First-principles data

ZrN(100)/SrMg2Sb2(10-11) stack
functional: r²SCAN+rVV10
remark: this method failed a lab check: work of separation
separation work: 0.79 J m-2

CdO(100)/MgF2(100) stack
functional: r²SCAN+rVV10
separation work: 0.39 J m-2
shortest interfacial contact distance: 2.15 angstrom
interface dipole: -1.60 eV

bixbyite-type Pr2O3(100)/La4Ti3O12(10-14) stack
functional: r²SCAN+rVV10
separation work: 1.95 J m-2
shortest interfacial contact distance: 1.79 angstrom
interface dipole: -0.79 eV

Fd-3m ZrW2(111) on Fd-3m LaRu2(111)
functional: r²SCAN+rVV10
separation work: 4.95 J m-2
shortest interfacial contact distance: 2.63 angstrom
contact potential difference Φ(ZrW2) − Φ(LaRu2): 0.09 eV

NiB(010)/4H SiC(10-10) stack
functional: r²SCAN+rVV10
remark: this method failed a lab check: work of separation
separation work: 2.78 J m-2

P-4m2 AlInAs2(100) [zincblende (110)] on P4/nmm LaCuOS(102)
functional: r²SCAN+rVV10
separation work: 1.10 J m-2
shortest interfacial contact distance: 1.79 angstrom
interface dipole: 1.25 eV

Pnma Ni2Si(001) on I4/mmm In(001)
functional: r²SCAN+rVV10
separation work: 2.40 J m-2
shortest interfacial contact distance: 2.55 angstrom
contact potential difference Φ(Ni2Si) − Φ(In): 0.65 eV

Pm-3m NdZn(111) on Fddd TiGe2(010)
functional: r²SCAN+rVV10
separation work: 2.65 J m-2
shortest interfacial contact distance: 2.89 angstrom
contact potential difference Φ(NdZn) − Φ(TiGe2): -2.30 eV

Sc(0001) on Al-ended V2AlC(0001) (211 MAX structure)
functional: r²SCAN+rVV10
remark: this method failed its lab check
ideal work of separation (W_sep): 3.23 J m-2
W_ad (capped at 2γ_metal): 3.00 J m-2
wetting angle θ: 0 deg

BaZnOS(010)/InN(11-20) stack
functional: r²SCAN+rVV10
separation work: 0.84 J m-2
shortest interfacial contact distance: 2.65 angstrom
interface dipole: -0.29 eV

WSi2(110)/HfGe2(010) stack
functional: r²SCAN+rVV10
separation work: 3.38 J m-2
shortest interfacial contact distance: 2.60 angstrom
contact potential difference Φ(WSi2) − Φ(HfGe2): 0.46 eV

Fe(110) on Ga2O3(11−20) (corundum structure)
functional: r²SCAN+rVV10
remark: this method failed a lab check: a work of adhesion's change between two substrates
ideal work of separation (W_sep): 2.18 J m-2
W_ad (capped at 2γ_metal): 2.18 J m-2
wetting angle θ: 103 deg

YIr2(110)/SrBi2O4(100) stack
functional: r²SCAN+rVV10
remark: this method failed a lab check: work of separation
separation work: 1.59 J m-2

CoAl(110) in contact with B-terminated ScB2(0001)
functional: r²SCAN+rVV10
ideal work of separation (W_sep): 4.78 J m-2
W_ad (capped at 2γ_metal): 4.78 J m-2
wetting angle θ: 38 deg
interface distance d_int: 1.82 angstrom

cubic ZnS(110)/CuGaS2(110) stack
functional: r²SCAN+rVV10
separation work: 1.34 J m-2
shortest interfacial contact distance: 2.27 angstrom
interface dipole: -0.18 eV

Na3PaF8(110)/AlSb(110) stack
functional: r²SCAN+rVV10
separation work: 0.63 J m-2
shortest interfacial contact distance: 1.72 angstrom
interface dipole: -0.53 eV